Computed values

crystal, system, theory, remark, total electron ionization cross section at 200 eV [Å²], total electron ionization cross section at 500 eV [Å²], total electron ionization cross section at 1000 eV [Å²]
gaseous BFCl2, name: dichlorofluoroborane, binary-encounter-Bethe (BEB) theory on G0W0 levels//ωB97X-D3(BJ), not checked against measurements, 7.06, 4.22, 2.57
gaseous TaF5(NH3), name: amminepentafluorotantalum, binary-encounter-Bethe (BEB) theory on G0W0 levels//ωB97X-D3(BJ), not checked against measurements, 11.4, 7.50, 4.76